{"formula": "GeSnSe4", "case": "2D sheet", "xc": "DFT-HSE06", "remark": "doubtful: the step to a band edge, which was taken from another method's bands, may not hold here", "calculated band gap [eV]": 0.95}
{"formula": "ScGa2InN4", "sg": "P-42m, #111", "case": "[100] axis strained uniaxially by +2%", "xc": "DFT-PBE", "calculated band gap [eV]": 1.72}